Computed values

formula  space group  method  remark  formation energy [eV/atom]
cubic Mg3GaC  Pm-3m  r2SCAN  -  0.09
monoclinic K2TlIn3Br6  C2  r2SCAN  -  -1.27
tetragonal Y3Si2N3O4  I-4m2  HSE06  -  -2.36
cubic SrLaAgGe  F-43m  vdW-DF-cx  -  -0.55
VPt  Pm-3m  BLYP  -  -0.29
orthorhombic Au3In  Pmm2  HSE06  doubtful: it includes the strain energy of another functional's geometry  -0.12
LaAg5  F-43m  MS2  doubtful: it includes the strain energy of another functional's geometry  -0.19
trigonal Sn2GeSi  P3m1  HSE06  -  0.14